DD-PBE0 run on nitrogen-on-oxygen substitutional defect in InGaZnO4 (amorphous), fourfold O site in the pristine host, with Ga at 2.02 Å and In at 2.11, 2.16 and 2.29 Å (remark: a learned potential made the glass; not checked against measurements, and a related check on crystals missed; one site in one model; includes a lasting rearrangement of the glass) finished: transition level below conduction band (+1/-1) = 1.35 eV, transition level above valence band (+1/-1) = 2.24 eV